DFT results

According to r2SCAN, an In substitutional on Co (InCo) in L12 TaCo3 (1 out of 24) has an energy of substitution of 1.43 eV.